monoclinic V₂ZnSrO₇ (10-1) surface in No. 14, O termination above ZnO and VO, from the bulk band edges / HSE06 / valence band maximum below the vacuum level 8.2 eV
monoclinic K₄(H₆TeO₆)(P₄O₁₂)·2H₂O (11-1) surface in No. 15, HO (out of KHO) termination above a half layer of H, O, H (out of HOP), HO (out of HO₃), O (out of KH₂O), TeO (out of TeO₂), KH₂ (out of KH₂O), HO₃, OP (out of HOP) and O, from the bulk band edges / r2SCAN / valence band maximum below the vacuum level 7.2 eV
YZn12 in I4/mmm, (110) surface, ending in 2 Zn over 2 Zn and YZn2 / r2SCAN / work function Φ 4.4 eV
kagome Sn₂Fe₃ (10-11) surface in No. 166, Sn termination above Fe / r2SCAN / isotropic surface stress f (tensile positive) 2.1 N/m
orthorhombic PdYGe (100) surface in No. 44, PdYGe termination above PdYGe / r2SCAN / shift of the outer Y atoms toward the vacuum, relative to the slab midplane -0.14 Å
BaZn2Si2O7 in Cmcm, Ni on Zn's site / r2SCAN with HSE06 band edges / emission FWHM at 300 K for electron capture in charge state +1 0.79 eV
ZrO2 in Pca21, Pt on Zr's site / r2SCAN with HSE06 band edges / ε(2+/+) − E_v 0.66 eV / E_c − ε(2+/+) 4.83 eV / ε(+/0) − E_v 1.22 eV / E_c − ε(+/0) 4.27 eV / ε(0/−) − E_v 2.85 eV / E_c − ε(0/−) 2.65 eV
trigonal Zn₂Au₂MgSc (10-11) surface in No. 164, a half layer of Sc termination above Zn / r2SCAN / surface energy γ 1.3 J m⁻²
monoclinic Ga₂Ca₃P₄ in No. 15, O_P center, 8f (0.15, 0.09, 0.94), growth conditions giving the lowest defect formation energy / r2SCAN with HSE06 band edges (remark: further charges may be stable) / formation energy ΔE_f with the Fermi level at the center of the bandgap 2.06 eV
SnSO4 in P-1, (001) surface, ending in half a plane of O over S / r2SCAN+rVV10 / shift of the outer O atoms toward the vacuum, relative to the slab midplane -0.52 Å
CuGaTeS in Cc, Ga vacancy / r2SCAN with HSE06 band edges / no. of unpaired e⁻ (charge -1) 2 / no. of unpaired e⁻ (charge -2) 1 / no. of unpaired e⁻ (charge -3) 0.00
rhombohedral MoSc₆O₁₂ (10-11) surface in No. 148, 2 O termination above Sc / r2SCAN / shift of the outer O atoms toward the vacuum, relative to the slab midplane -0.06 Å
FeₓCo₁₋ₓSi (x = 0.75) in No. 198, random-alloy phase / r2SCAN / ΔE_f -0.3 eV/atom
FeSi2 in P4/mmm, neutral Fe vacancy, Fe-rich / r2SCAN / defect formation enthalpy ΔH_f 0.7 eV
orthorhombic CdCu₂SiTe₂S₂ in No. 42, Tb_Cd center, under the most favorable growth conditions for the defect / r2SCAN with HSE06 band edges / formation energy ΔE_f with the Fermi level at the center of the bandgap 1.04 eV
cubic SnZr₃O₈ (111) surface in No. 215, O termination above 3 O, from the bulk band edges / HSE06 / valence band maximum below the vacuum level 8.3 eV
monoclinic BeNa₂SiO₄ in No. 14, N_O center, Wyckoff position 4e at (0.44, 0.17, 0.93) / DD-RSH-CAM / ε(0/−) − E_v 5.15 eV / E_c − ε(0/−) 4.12 eV
rhombohedral VSnO₂ (01-12) surface in No. 166, O termination above SnV / r2SCAN / local magnetic moment of the topmost V atoms 1.42 μB
SbOF3 in P21/c / r2SCAN+rVV10 / Sb–F nearest-neighbor distance 1.85 Å / Sb–O nearest-neighbor distance 1.95 Å
CdZn3Se4 in Amm2, (001) surface, ending in half a plane of CdZn over Se, from the bulk band edges / HSE06 / electron affinity 3.6 eV
rhombohedral Ru₄Zr₃Sb (0001) surface in No. 166, a half layer of Sb termination above Ru / r2SCAN / shift of the outer Sb atoms toward the vacuum, relative to the slab midplane -0.15 Å
Sm2Co5Ga2 in R-3m, (0001) surface, ending in half a plane of Co over Sm / r2SCAN / isotropic surface stress f (tensile positive) 3.3 N/m
monoclinic AsTeSe₄ in No. 12 / r2SCAN+rVV10 / energy per unit area required to peel a layer from the bulk 22.2 meV Å⁻² / E_exf 90 meV atom⁻¹ / density of states D(E_F) of the free-standing layer 0.39 per eV per atom / work function of the layer 5.56 eV / vertical distance between the top and bottom atoms of a layer 3.33 Å
WMoSe4 in Cmm2, Ni on W's site / r2SCAN+rVV10 with HSE06 band edges (remark: further charges may be stable) / no. of unpaired e⁻ (charge +1) 1 / no. of unpaired e⁻ (charge 0) 0.00 / no. of unpaired e⁻ (charge -1) 1 / no. of unpaired e⁻ (charge -3) 1